Simulation summary

crystal, space group, functional, remark, mixing energy relative to Mg₂TeS₅ and Mg₂SeS₅ in the C2/c structure [meV atom⁻¹]
Mg₄TeSeS₁₀, P-1, HSE06, doubtful: it includes the strain energy of another functional's geometry, -2.606